Computed values

crystal & space group & functional & remark & ΔE_mix vs. Fd-3m ZrNi2 and Fd-3m ZrIr2 [meV per atom] \\
\hline
Ir3NiZr2 & R-3m & r²SCAN+rVV10 & doubtful: it includes the strain energy of another functional's geometry & -76.87 \\
IrNiZr & Imma & r²SCAN+rVV10 & doubtful: it includes the strain energy of another functional's geometry & -105.4 \\